Simulation summary

Within r2SCAN, Ga4Sb3P (P-43m) (-3% [111] uniaxial strain) is found to have a strain energy per atom of 8.602 meV/atom and a uniaxial tensile stress (negative in compression) of -3.450 GPa.

Within r²SCAN+rVV10, WMoS3Se (R3m) is found to have a volume per atom of 18.7 Å³ per atom.

Cu2GaAl2 (P-3m1) was studied in HSE06, where its softest optical mode frequency at q = 0 (negative if unstable) equals 109.0 cm-1.

Within PBEsol, Ga6AlP3Sb4 (R3m) is found to have a computed band gap of 0.00 eV.

Within HSE12s+SOC, Ba2MgIn3 (Cm) is found to have a DOS within ~0.2 eV of E_F of 0.446 states/eV per atom.

ZrW2SSe5 (P3m1) was studied in rVV10, where its softest optical mode frequency at q = 0 (negative if unstable) equals 20.59 cm-1.

Within HSE06, Pt7Sb (Fm-3m) is found to have a formation energy per atom of -0.19 eV per atom.

Within HSE06, PdNi2Al (P4/mmm) (-0.5% [001] uniaxial strain) is found to have a volume per atom of 12.7 Å³ per atom.